Simulation summary

At the PET-OMAD-S (machine-learned potential) level, Lu2Sc3N5 [Immm] shows a lowest optical phonon at the zone centre (negative if imaginary) of 118.9 cm⁻¹.

According to PBE+D3(BJ), In2SeS [P-3m1] has a lowest optical phonon at the zone centre (negative if imaginary) of 20.62 cm⁻¹.

At the DFT-PBEsol level, GeSnO4 [Cmmm] shows a lowest optical phonon at the zone centre (negative if imaginary) of 116.3 cm⁻¹.

At the SevenNet-l3i5 (machine-learned potential) level, LuInGa2O6 [P-3m1] shows a lowest optical phonon at the zone centre (negative if imaginary) of 76.15 cm⁻¹.